Computed values

formula  space group  case  method  ΔHf [eV atom⁻¹]  experimental value
rubidium palladium iodide (Rb2PdI5)  Cmmm  -  r²SCAN  -0.97  -
Cs3AlBi2  Ibam  -  GGA-PBE  -0.35  -
Hf(AsO4)Cl  C2/m  -  r²SCAN  -2.26  -
iron platinum hydride (FePt3H)  Pm-3m  -  r²SCAN  -0.08  -
Pd2Sn  P-62m  -  GGA-PBE  -0.53  -
uranium iron silicide (U4FeSi3)  Cm  -  r²SCAN  -0.25  -
NbSeCl  R3m  -  vdW-DF-cx  -1.20  -
lutetium zinc gallium oxide (LuZn3GaO6)  R3m  -  HSE  -2.11  -
calcium titanate  R-3c  -  r²SCAN  -3.45  CaTiO3 (Pnma): formation enthalpy = -1658.5 kJ/mol (298 K)
cesium gold antimonide (Cs3Au3Sb2)  Cccm  -  r²SCAN  -0.56  -
BaCdSi2O6  C2/c  -  r²SCAN  -2.79  -
K-Ag compound K2Ag  P6/mmm  -  r²SCAN  0.22  -
tricalcium tungstate  R3  -  r2SCAN+U  -3.03  Ca3WO6 (P21/c): formation enthalpy = -2933 kJ/mol (298 K)
ordered Cs0.8Rb0.2Au  I4/m  -  GGA-PBE  -0.30  -
Zr2N2Se  P63/mmc  -  r²SCAN  -1.90  -
cesium sodium titanium oxide (CsNaTiO3)  Cmcm  -  GGA-PBE  -2.41  -
LaEr3O3N2  Cmcm  -  GGA-PBE  -2.68  -
thallium(I) sulfide  P-3m1  -  vdW-DF-cx  -0.32  Tl2S (R-3): formation enthalpy = -97.1 kJ/mol (298 K)
Y-Cu compound YCu2  Imma  -  GGA-PBE  -0.28  -
ordered Na0.4Li0.6N3  C2/m  -  r²SCAN  -0.14  -
potassium gallium hydride (KGaH2)  Cmcm  -  r²SCAN  -0.31  -
YPdB4  Cmmm  -  GGA-PBE  -0.45  -
lanthanum zirconium iodide (LaZrI6)  P2/m  -  r2SCAN+rVV10  -1.37  -
Na2MnH2O  P21/c  -  r²SCAN  -0.82  -
cesium gold lead germanide (Cs3AuPbGe3)  Pmn21  -  r2SCAN+rVV10  -0.33  -
LaB3O6  R3  no spin  GGA-PBE  -2.71  -
inverse spinel nickel ferrite  Imma  -  GGA-PBE  -1.15  NiFe2O4 (cubic, Fd-3m): formation enthalpy = -1077 kJ/mol
calcium copper antimonide (CaCuSb)  P63/mmc  -  HSE  -0.81  -
potassium nickel beryllium arsenide (KNi4BeAs2)  P4/mmm  -  GGA-PBEsol  -0.23  -
Ba-Rh-Zn compound BaRh2Zn  R-3m  -  r²SCAN  -0.32  -
sodium manganese bismuth arsenide (Na2Mn2BiAs)  P4mm  -  r2SCAN+rVV10  -0.48  -
Mg2NiRu3Sb2  P-4m2  -  r²SCAN  -0.21  -